First-principles data

## AgBS$_{2}$ (R3c)
PET-OMat-S (machine-learned potential) results
remark: doubtful: it relaxed to a cell whose proportions differ from the given one's by over 8%
shear modulus (Hill average): 8.70 GPa
Young's modulus (Hill average): 23.67 GPa
elastic constant C11: 55.28 GPa
elastic constant C12: 24.15 GPa
elastic constant C13: 20.73 GPa
elastic constant C33: 28.29 GPa